DFT results

Ba3CaS4 [No. 65]
functional: r2SCAN+rVV10
phonon cut-off frequency ν_max: 286 cm^-1
highest zone-center longitudinal optical phonon frequency: 286 cm^-1
phonon band centre: 144 cm^-1
Debye temperature from the mean phonon frequency: 277 K
largest frequency gap in the phonon band structure: 0 cm^-1
zero-point energy: 26.8 meV atom⁻¹